{"compound": "MoNi9As2", "space_group": "#123", "system": "+3.6% equibiaxial strain in (110)", "method": "MN12-L", "computed band gap E_g [eV]": 0.00}
{"compound": "La2GeBr2", "space_group": "P-3m1", "method": "r2SCAN+D3(BJ)", "remark": "doubtful", "harmonic average of the effective mass of holes over crystal directions [m₀]": 0.966}